Calculated properties

1. gas-phase ion-pair formation e⁻ + SiF2(NEtMe) → SiF(NEtMe)⁺ + F⁻ + e⁻: B2GP-PLYP-D3(BJ)//ωB97X-D3(BJ) (remark: not checked against measurements) thermochemical reaction threshold ΔE(0 K) 9.81 eV
2. the gas-phase dissociative ionization e⁻ + Ga(O)H → GaH⁺ + O + 2 e⁻: B2GP-PLYP-D3(BJ)//ωB97X-D3(BJ) (remark: not checked against measurements) thermochemical reaction threshold ΔE(0 K) 12.80 eV
3. dissociative electron attachment to gas-phase TeH yielding H⁻ and Te: CCSD(T)//ωB97X-D3(BJ) (remark: not checked against measurements) thermochemical reaction threshold ΔE(0 K) 1.97 eV
4. the gas-phase dissociative electron attachment e⁻ + In(NHMe) → In⁻ + NHMe: r2SCAN-D4//ωB97X-D3(BJ) (remark: not checked against measurements; an atom's spin-orbit lowering may be too small) thermochemical reaction threshold ΔE(0 K) 2.10 eV
5. gas-phase dissociative electron attachment e⁻ + GaCl(NMe2) → GaCl + NMe2⁻: CCSD(T)//ωB97X-D3(BJ) (remark: not checked against measurements) thermochemical reaction threshold ΔE(0 K) 0.39 eV
6. polar dissociation of an isolated Te(SiH3)Cl molecule to TeCl⁻ and SiH3⁺ by electron impact: r2SCAN-D4//ωB97X-D3(BJ) (remark: not checked against measurements) thermochemical reaction threshold ΔE(0 K) 8.48 eV
7. reaction Ru(N2)(g) + e⁻ → Ru⁻(g) + N2⁺(g) + e⁻: PBE0-D3(BJ)//ωB97X-D3(BJ) (remark: not checked against measurements; an atom's spin-orbit lowering may be too small) thermochemical reaction threshold ΔE(0 K) 15.65 eV
8. the gas-phase dissociative electron attachment e⁻ + Nb(SiH3)F4 → Nb(SiH3)F3⁻ + F: B2GP-PLYP-D3(BJ)//ωB97X-D3(BJ) (remark: not checked against measurements) thermochemical reaction threshold ΔE(0 K) 3.58 eV